Simulation summary

When an O atom (neighbours Zn at 1.86 Å (which has 3 O), Ga at 1.92 Å (4 O), Zn at 2.14 Å (5 O), In at 2.27 Å (5 O); 3.47 Å from the defect) at an O vacancy (charge +2; the missing O was bonded to 1 In and 2 Zn; nearest metals Zn at 2.6 Å, Zn at 2.7 Å, In at 3.1 Å, Zn at 3.5 Å and Ga at 3.6 Å) in a-InGaZnO₄ cooled at a rate of 270 × 10¹² K/s is calculated with r2SCAN ΔSCF (remark: not checked against measurements; a learned potential made the glass; includes a lasting rearrangement of the glass; without the cell's charged background, about 0.2 eV higher per unit of positive charge), the O 1s chemical shift in binding energy, referenced to the average of all O sites in the defect-free film is 1.02 eV.
We ran G₀W₀@r2SCAN + r2SCAN relaxation energies on a substitutional selenium impurity at the oxygen site in monoclinic HfO₂ [P2₁/c] (4e site, 3 Hf + 1 O neighbors, mean distance 2.19 Å) (remark: the host's gap may be too narrow; the carriers probably lie mostly on the host's atoms; not converged with the cell's size; not checked against measurements) and found that its trap level Et − Ev (2+/0) is 2.35 eV.
When a Ga atom (bonded to 5 O; 2.70 Å from the defect) at interstitial H (charge -1; as H on metal; nearest metals In at 1.7 Å, In at 2.0 Å, Ga at 2.6 Å, Ga at 2.7 Å and Ga at 3.5 Å) in amorphous indium gallium zinc oxide with an atomic ratio of In:Ga:Zn = 3:2:1 is calculated with r²SCAN (remark: not checked against measurements; a learned potential made the glass; usually not the lowest form at this charge; without the cell's charged background, about 0.2 eV higher per unit of positive charge; with the core hole its sign may differ), the Ga 1s binding energy shift in the initial-state approximation, relative to the Ga mean in the pristine film is -0.10 eV and the initial-state ΔBE(Ga 1s) vs. the same atom without the defect is 0.05 eV.
We ran HISS on F_i in a-In-Ga-Zn-O (In:Ga:Zn = 1:4:1) (averaged over sites, Fermi level at EC, chemical potential from ½F₂) (remark: a learned potential made the glass; not checked against measurements) and found that its formation energy at charge -1 is -4.04 eV.
We ran rev-vdW-DF2//r2SCAN+rVV10 on the reaction N-H* + SiH2(NHtBu)2 → N-SiH(NHtBu)2* + H2 (first ligand exchange) on β-Si₃N₄(0001) (NH₂: 6.0/nm², NH: 6.0/nm²) (1.50 nm² surface cell) (remark: r2SCAN+rVV10 missed its lab check on barriers; a higher saddle may lie on the way) and found that its E_act (adsorbed reactants → TS) is 1.34 eV, its TS energy relative to isolated reactants is 0.78 eV, its reverse energy barrier from the product state before desorption is 1.87 eV and its overall barrier height including desorption, max(Ej − Ei) over all states i and later states j is 1.34 eV.
When a substrate-free film of 8 cation planes cut parallel to (100) from a halite-type MgO crystal (Fm-3m) (2×2 cell, with 2 × (O replaced by 2 F) on each face per 35 Å² cell) is calculated with one-shot HSE06 on r2SCAN+rVV10 orbitals and geometries (remark: this method missed its lab check; the k-mesh can miss a band edge), the ionization energy from the bulk VBM averaged over both surfaces is 7.29 eV.
When the reaction Al(CH3CH(CH2)CH3)(acac)* → Al(CH3CH(CH2)CH3)* + acac* on Al-terminated θ-CuAl2(001) (acac: acetylacetonate) is calculated with harmonic transition-state theory on optB88-vdW//rev-vdW-DF2 (remark: the same calculation in rev-vdW-DF2 missed its lab check on barriers; DFT didn't follow the whole path), the log10 of the forward rate coefficient in s⁻¹ at 200 °C is 3.3, the log10 of the forward rate coefficient in s⁻¹ at 300 °C is 5.0 and the log10 of the forward rate coefficient in s⁻¹ at 400 °C is 6.2.
We ran r2SCAN ΔSCF on r2SCAN+rVV10 geometries on a Cl atom (in Cl2Mo; bonded to Mo, and to Ru of the surface; one of 2 alike) of the adsorbed product of the step MoCl3* → MoCl2* + Cl* (earlier: MoCl5 dissociates at its bond to Cl, then the fragment gives Cl to the face) on clean Ru(0001) (adsorption density 0.99 nm⁻²) (remark: its lab check passed, but had no case like this; the product may have lower forms) and found that its Cl 2p3/2 binding energy (referenced to the Fermi level, calibrated to one measured line) is 198.70 eV.
We ran scalar-relativistic LDA on an isolated neutral Y–Re atom pair (classical trajectories on the repulsive branch of the lowest potential curve found, at the stated c.m. energy) (remark: not checked against measurements) and found that its transport cross-section σtr at E = 100 eV is 4.74 Å², its transport cross-section σtr at E = 300 eV is 3.20 Å², its transport cross-section σtr at E = 1000 eV is 1.87 Å² and its transport cross-section σtr at E = 3000 eV is 1.04 Å².
We ran HSE06 on r2SCAN geometries on an In atom (bonded to 5 O; 3.31 Å from the defect) at an O vacancy holding two H (charge 0; as two H on metals; the missing O was bonded to 2 In and 2 Ga; nearest metals Ga at 2.1 Å, In at 2.1 Å, Ga at 2.2 Å, In at 2.5 Å and Ga at 3.3 Å) in amorphous In-Ga oxide (In:Ga = 3:1) (remark: such values missed their lab check, which had only other elements; a learned potential made the glass) and found that its C_Q(¹¹⁵In) is -242 MHz.
We ran r2SCAN+rVV10 on the etch step (*Si)2(*SiH)SnF + HF(g) → (*Si)(*SiH)SnF2 + *SiH (HF breaking the Sn-Si back bond; Sn in place of the reacting Si atom) on Si(100)-(2×1), with one H on each dimer atom (1.18 nm² cell) (remark: this method missed its lab check on barriers) and found that its E_act (adsorbed reactants → TS) is 1.56 eV, its TS energy relative to isolated reactants is 0.92 eV and its backward barrier is 1.03 eV.
We ran r²SCAN on TaLiO₃ [R3c] (structure type LiNbO₃, tensile axis ∥ [0001], other σij = 0) and found that its elastic strain energy per atom under a tensile strain of 1% is 0.8 meV per atom, its elastic strain energy per atom under a tensile strain of 2.5% is 4.8 meV per atom, its elastic strain energy per atom under a tensile strain of 5% is 18.9 meV per atom, its elastic strain energy per atom under a tensile strain of 7.5% is 41.8 meV per atom, its elastic strain energy per atom under a tensile strain of 10% is 72.6 meV per atom and its elastic strain energy per atom under a tensile strain of 12.5% is 110.0 meV per atom.
We ran scalar-relativistic r2SCAN on an isolated neutral Ga–Bi atom pair (lowest-energy state found, μ > 0 for Bi(δ+) polarity) and found that its dipole moment function μ(R) at R = 2.4 Å is -0.73 D.
We ran r2SCAN+rVV10 on ZrO₂:Y,F (antipolar Pbca, Y = 12.5% of cations, F = 6.25% of anions) (fully relaxed, single Zr₂₈Y₄O₆₀F₄ SQS) and found that its effective coordination number of Y is 6.9, its mean interatomic distance from Y to its bonded neighbors is 2.269 Å, its effective coordination number of Zr is 6.8, its mean interatomic distance from Zr to its bonded neighbors is 2.148 Å, its effective coordination number of O is 3.4 and its mean interatomic distance from O to its bonded neighbors is 2.153 Å.
We ran RPBE on a single Pd adatom on clean NiSi(010) (Pnma setting with b as the shortest axis) (surface reactions not excluded) (remark: the same calculation in r2SCAN+rVV10 missed its lab check; it reacts with the surface, and a lower structure may well be missing; the thin slab distorts; the surface is metastable, as it has a lower form) and found that its −E_ads, relative to the free atom (positive for stable adsorption) is 4.03 eV.
When an isolated neutral Cu–Cs atom pair (lowest state identified, spin-unrestricted SCF) is calculated with scalar-relativistic r2SCAN, the number of unpaired electrons (nα − nβ) at r = 0.3 Å is 0.00, the number of unpaired electrons (nα − nβ) at r = 0.35 Å is 0.00, the number of unpaired electrons (nα − nβ) at r = 0.45 Å is 4, the number of unpaired electrons (nα − nβ) at r = 0.5 Å is 4, the number of unpaired electrons (nα − nβ) at r = 0.7 Å is 2 and the number of unpaired electrons (nα − nβ) at r = 0.8 Å is 0.00.
We ran r²SCAN on CeO2 [Fm-3m] (fluorite-type structure, in shear on (001) along [110], other stresses relaxed) and found that its Cauchy shear stress τ under 21% shear deformation is 9.50 GPa.
When gaseous SiCl2BrI (name: bromodichloroiodosilane) is calculated with PBE0-D3(BJ)//ωB97X-D3(BJ) (remark: not checked against measurements), the EA_ad is 1.42 eV and the VDE (anion) is 2.84 eV.
When the reaction CH3CCHCCH3* → CH3CCHCCH2* + H* on Al/Rh-terminated RhAl(110) is calculated with r2SCAN+rVV10//rev-vdW-DF2 (remark: not checked against measurements), the ΔE_rxn (species adsorbed separately) is -0.39 eV.
We ran r2SCAN+rVV10 on the reaction Si-O + CH3OH → Si-OCH3 + H-O of one molecule with one Si-O bond in amorphous phase of SiO₂ (product state for one 1.64 Å Si–O bond chosen for a low-energy transition state, attacked Si bonded to 4 O, leaving O bonded to 2 Si with a bond angle of 128°) (remark: a learned potential made the glass) and found that its distance between the attacked Si and the leaving O is 3.42 Å, its r(Si_attacked–O_molecule) is 1.63 Å, its r(O_mol···H_transferred) is 1.65 Å and its leaving O–transferred H separation is 0.98 Å.
When the reaction Si-O + HF → Si-F + H-O of one molecule with one Si-O bond in amorphous phase of Si₂N₂O (single typical site: bond length 1.61 Å, Si under attack with 3 O and 1 N neighbors, departing O with 2 Si neighbors and a bond angle of 122°) is calculated with PBE0-D3(BJ) on r2SCAN+rVV10 geometries (remark: a learned potential made the glass; the highest of 2 saddles; the attacked bond doesn't fully break), the calculated HOMO–LUMO gap of the transition-state cell at Γ is 6.01 eV.
We ran r2SCAN+rVV10 on C5Me5H adsorbed on bare Cu(111) (intact molecule, surface coverage 1.14 nm^-2) and found that its shortest H-Cu bond length between adsorbate and surface is 2.08 Å, its largest Δd(C-H) on adsorption is 0.018 Å and its largest-magnitude change in C-C bond length on adsorption (signed) is 0.010 Å.
When the surface reaction SiH(ads) → H(ads) + Si(ads) on Mo(110) is calculated with rev-vdW-DF2 (remark: not checked against measurements), the ΔE_rxn (species adsorbed separately) is -0.37 eV.
We ran LC-ωPBE-D3(BJ)/SMD//B3LYP-D4 with no outer waters on the aqueous conversion of [Ba(C2H4O7P2)(H2O)6]²⁻ (distorted capped square antiprismatic, singlet, ligand bound by 3 phosphoryl O, protonated at alcohol O) to [Ba(C2H5O7P2)(OH)(H2O)6]²⁻ (tricapped trigonal prismatic, singlet, ligand bound by 2 phosphoryl O, protonated at alcohol O and phosphoryl O) (balanced by liquid water; ligand, in any protonation state: 1-hydroxyethane-1,1-diphosphonate) (remark: not checked against measurements) and found that its standard Gibbs free energy change at 25 °C is 29.1 kJ mol⁻¹.
We ran r²SCAN on an H atom (neighbours Ga at 1.63 Å (which has 3 O), In at 2.07 Å (4 O); nearest O at 2.61 and 2.69 Å) at an O vacancy holding one H (charge 0; as H on metal; the missing O was bonded to 1 In and 2 Ga; nearest metals Ga at 1.9 Å, In at 1.9 Å, Ga at 2.1 Å, Ga at 3.1 Å and Ga at 3.6 Å) in amorphous indium gallium zinc oxide with an atomic ratio of In:Ga:Zn = 2:3:1 (remark: a learned potential made the glass; this form is never the stable one in HSE06) and found that its s-orbital spin population in the atom's PAW sphere is 0.024 electrons.
When S on O's site in rhombohedral YOF [R-3m] is calculated with r²SCAN, the S–O nearest-neighbour bond length for charge +6 is 1.52 Å, the off-center displacement of S (charge state +6) is 1.12 Å, the S–O nearest-neighbour bond length for charge +4 is 1.60 Å, the off-center displacement of S (charge state +4) is 0.64 Å, the S–O nearest-neighbour bond length for charge +2 is 1.69 Å and the off-center displacement of S (charge state +2) is 0.21 Å.
We ran r²SCAN on an O atom (bonded to 3 Ga; 3.04 Å from the defect) at an O vacancy (charge +2; the missing O was bonded to 2 In and 1 Ga; nearest metals In at 2.3 Å, In at 2.4 Å, Ga at 2.6 Å, Zn at 3.4 Å and Ga at 3.5 Å) in amorphous indium gallium zinc oxide with an atomic ratio of In:Ga:Zn = 3:1:2 (remark: not checked against measurements; a learned potential made the glass; without the cell's charged background, about 0.2 eV higher per unit of positive charge; with the core hole its sign may differ) and found that its O 1s binding energy shift in the initial-state approximation, relative to the O mean in the pristine film is 0.79 eV and its initial-state ΔBE(O 1s) vs. the same atom without the defect is -0.02 eV.
When a substitutional magnesium impurity at the indium site in c-In₂O₃ (charge +1, spin 1, on the In site with 6 O at a mean 2.19 Å, about C1 symmetry, nucleus: O with 1 Mg at 2.20 Å and 2 In at 2.20 to 2.30 Å, with the most spin) is calculated with r2SCAN on HSE06 geometries (remark: a lower, rearranged state exists; in a test radical the isotropic part was over 25% off the all-electron value), the isotropic hyperfine parameter a for ¹⁷O is -40.2 MHz and the ¹⁷O anisotropic hfi parameter (A∥ − a)/2 is -51.0 MHz.
When a substitutional bismuth impurity at the silicon site in 3C-SiC (charge state +1, free-carrier scattering neglected, defect concentration 1 × 10²⁰ cm⁻³) is calculated with r2SCAN + T-matrix and Boltzmann transport (remark: this method missed its lab check on dopants that give free carriers; the defect's scattering is probably a little low), the mean defect scattering rate of 2 THz phonons is 5.9 ns⁻¹, the mean defect scattering rate of 3 THz phonons is 180 ns⁻¹, the mean defect scattering rate of 4 THz phonons is 590 ns⁻¹, the mean defect scattering rate of 6 THz phonons is 77 ns⁻¹, the mean defect scattering rate of 8 THz phonons is 65 ns⁻¹ and the mean defect scattering rate of 12 THz phonons is 68 ns⁻¹.
When a substitutional sulfur impurity at the oxygen site in β-Ga₂O₃ [C2/m] (4i Wyckoff site, 3 Ga neighbours, mean distance 1.91 Å) is calculated with DD-RSH-CAM (remark: a further charge may be stable), the most positive thermodynamically stable charge state is 6 e and the lowest stable net charge is 0.00 e.
We ran LDA on PBEsol geometries on randomly placed Nb vacancies in NbAl₃ [I4/mmm] (6.2 point defects per 100 sites of the D0₂₂ lattice, corresponding to 25% of the niobium sites) and found that its DOS at EF is 0.28 states/(eV atom).
We ran harmonic transition-state theory on RPBE//rev-vdW-DF2 on the reaction CH3NH* → CH3* + NH* on Si-terminated CoSi2(111) and found that its log10 of the forward rate coefficient in s⁻¹ at 200 °C is -10.6, its log10 of the forward rate coefficient in s⁻¹ at 300 °C is -6.3, its log10 of the forward rate coefficient in s⁻¹ at 400 °C is -3.3 and its 300 °C reverse rate constant per site at unit coverages, log10(k/s⁻¹) is -4.3.